First-principles data

a lone F ad-atom on Nb(100) was studied in r²SCAN+rVV10 (remark: not checked against measurements), where its E_b of the adatom relative to the free atom (negative = bound) equals -5.983 eV.
Within RPBE, one Mo atom adsorbed on two Pd monolayers grown pseudomorphically on Cu(100) (remark: the same calculation in r2SCAN+rVV10 missed its lab check on metal adatoms; the adatom is partly embedded, or the surface buckles under it; probably depends on the cell's size; functionals disagree on its spin; the added element's arrangement is assumed) is found to have an E_b of the adatom relative to the free atom (negative = bound) of -4.967 eV.
Within RPBE, a single P adatom on Mo(211) (remark: not checked against measurements) is found to have an E_b of the adatom relative to the free atom (negative = bound) of -5.444 eV.
Within r²SCAN+rVV10, a lone Sb ad-atom on Ti(0001) (remark: not checked against measurements) is found to have an E_b of the adatom relative to the free atom (negative = bound) of -4.539 eV.
Within r²SCAN+rVV10, the Cr adatom on single-layer 1T-SnS2 (remark: this method missed its lab check on metal adatoms) is found to have an E_b of the adatom relative to the free atom (negative = bound) of -3.204 eV.
Within RPBE, a single W adatom on one layer of pseudomorphic Pt on Ir(111) (remark: the same calculation in r2SCAN+rVV10 missed its lab check on metal adatoms; the added element's arrangement is assumed) is found to have an E_b of the adatom relative to the free atom (negative = bound) of -4.279 eV.
Within rev-vdW-DF2, a single Re adatom on monolayer MoS2 (remark: the same calculation in r2SCAN+rVV10 missed its lab check on metal adatoms; the adatom is metastable, as it's lower once it enters or rearranges the surface) is found to have an E_b of the adatom relative to the free atom (negative = bound) of -2.231 eV.
Within PBEsol, a single H adatom on W(100) (remark: not checked against measurements) is found to have an E_b of the adatom relative to the free atom (negative = bound) of -3.314 eV.
Within PBEsol, a lone Sb ad-atom on Au(100) (remark: not checked against measurements) is found to have an E_b of the adatom relative to the free atom (negative = bound) of -4.145 eV.
Within r²SCAN+rVV10, an individual Mn atom on an uncovered ZrN(100) substrate (remark: this method missed its lab check on metal adatoms; the program warned about an electronic state) is found to have an E_b of the adatom relative to the free atom (negative = bound) of -2.100 eV.
a single Cu adatom on Pt(111) with a quarter monolayer of C was studied in r²SCAN+rVV10 (remark: this method missed its lab check on metal adatoms; the program warned about an electronic state; the added element's arrangement is assumed), where its E_b of the adatom relative to the free atom (negative = bound) equals -3.548 eV.
a lone Cr ad-atom on Mg(0001) was studied in PBEsol (remark: the same calculation in r2SCAN+rVV10 missed its lab check on metal adatoms), where its E_b of the adatom relative to the free atom (negative = bound) equals -1.730 eV.
a single tungsten adatom on the (110) surface of tantalum whose outermost layer is 25 at.% tungsten was studied in PBEsol (remark: the same calculation in r2SCAN+rVV10 missed its lab check on metal adatoms; the added element's arrangement is assumed), where its E_b of the adatom relative to the free atom (negative = bound) equals -7.627 eV.
Within rev-vdW-DF2, an individual Pt atom on an uncovered NiAl(110) substrate (remark: the same calculation in r2SCAN+rVV10 missed its lab check on metal adatoms) is found to have an E_b of the adatom relative to the free atom (negative = bound) of -5.585 eV.
Within rev-vdW-DF2, a single Na adatom on bare NiSi(010), in the setting Pnma, whose b is the shortest axis (remark: the same calculation in r2SCAN+rVV10 missed its lab check on metal adatoms; the thin slab distorts; the surface is metastable, as it has a lower form) is found to have an E_b of the adatom relative to the free atom (negative = bound) of -2.169 eV.
Within PBEsol, a lone B ad-atom on Os(0001) (remark: not checked against measurements) is found to have an E_b of the adatom relative to the free atom (negative = bound) of -6.927 eV.
a single Hf adatom on monolayer WS2 was studied in PBEsol (remark: the same calculation in r2SCAN+rVV10 missed its lab check on metal adatoms; a closer site of lower spin may have been missed; the adatom is metastable, as it's lower once it enters or rearranges the surface; functionals disagree on its spin), where its E_b of the adatom relative to the free atom (negative = bound) equals -2.466 eV.
one W atom adsorbed on two Re monolayers grown pseudomorphically on Ru(0001) was studied in r²SCAN+rVV10 (remark: this method missed its lab check on metal adatoms; the added element's arrangement is assumed), where its E_b of the adatom relative to the free atom (negative = bound) equals -6.257 eV.
Within HSE06+D3(BJ)//r²SCAN+rVV10, a single Hf adatom on monolayer MoSe2 (remark: the same calculation in r2SCAN+rVV10 missed its lab check on metal adatoms; the adatom is metastable, as it's lower once it enters or rearranges the surface; functionals disagree on its spin) is found to have an E_b of the adatom relative to the free atom (negative = bound) of -2.297 eV.
a single Y adatom on Pd(100) was studied in PBEsol (remark: the same calculation in r2SCAN+rVV10 missed its lab check on metal adatoms), where its E_b of the adatom relative to the free atom (negative = bound) equals -7.540 eV.
Within RPBE, a single V adatom on Hf(0001) (remark: the same calculation in r2SCAN+rVV10 missed its lab check on metal adatoms; the slab's magnetism may be an artefact) is found to have an E_b of the adatom relative to the free atom (negative = bound) of -3.641 eV.
Within rev-vdW-DF2, an individual Pd adatom on the TiN(111) slab whose next-layer N sites are saturated with adsorbed NH (remark: the same calculation in r2SCAN+rVV10 missed its lab check on metal adatoms; an idealized termination) is found to have an E_b of the adatom relative to the free atom (negative = bound) of -1.308 eV.
Within r²SCAN+rVV10, a single Sb adatom on Si(111), with one H on each top Si atom (remark: not checked against measurements; it has partly or wholly broken a bond of the surface) is found to have an E_b of the adatom relative to the free atom (negative = bound) of -1.489 eV.
Within rev-vdW-DF2, a single Ti adatom on monolayer WSe2 under 1.5% of biaxial tension (remark: the same calculation in r2SCAN+rVV10 missed its lab check on metal adatoms; a closer site of lower spin may have been missed) is found to have an E_b of the adatom relative to the free atom (negative = bound) of -1.829 eV.
Within RPBE, an individual In atom on an uncovered TaC(100) substrate (remark: the same calculation in r2SCAN+rVV10 missed its lab check on metal adatoms) is found to have an E_b of the adatom relative to the free atom (negative = bound) of -1.675 eV.
Within PBEsol, a single Ti atom adsorbed on monolayer MoTe2 (remark: the same calculation in r2SCAN+rVV10 missed its lab check on metal adatoms; a closer site of lower spin may have been missed) is found to have an E_b of the adatom relative to the free atom (negative = bound) of -2.377 eV.
Within rev-vdW-DF2, a single H adatom on bare RuAl(110) (remark: not checked against measurements) is found to have an E_b of the adatom relative to the free atom (negative = bound) of -3.074 eV.
Within RPBE, V/Al(111) (single adatom) (remark: the same calculation in r2SCAN+rVV10 missed its lab check on metal adatoms) is found to have an E_b of the adatom relative to the free atom (negative = bound) of -2.686 eV.
Within PBEsol, single-atom Si on monolayer h-BN (remark: not checked against measurements) is found to have an E_b of the adatom relative to the free atom (negative = bound) of -0.856 eV.
a lone Pt ad-atom on Zr(0001) was studied in RPBE (remark: the same calculation in r2SCAN+rVV10 missed its lab check on metal adatoms; the program warned about an electronic state; the slab's magnetism may be an artefact), where its E_b of the adatom relative to the free atom (negative = bound) equals -6.692 eV.
an individual In atom on an uncovered MgO(100) substrate was studied in PBEsol (remark: the same calculation in r2SCAN+rVV10 missed its lab check on metal adatoms), where its E_b of the adatom relative to the free atom (negative = bound) equals -0.767 eV.
a single Mo adatom on Co(0001) with a quarter monolayer of I was studied in r²SCAN+rVV10 (remark: this method missed its lab check on metal adatoms; the adatom is metastable, as it's lower once it enters or rearranges the surface; functionals disagree on its spin; the added element's arrangement is assumed), where its E_b of the adatom relative to the free atom (negative = bound) equals -3.718 eV.